Simulation summary

formula; space group; functional; E_f [eV/atom]
Li5FeBr8; Cmmm; r2SCAN+U; -1.43
Ca3Zn4Ga2; C2/m; r²SCAN; -0.41
Ca4RhIn; C2/c; r²SCAN; -0.42
PuSnO; P4/nmm; r²SCAN; -2.10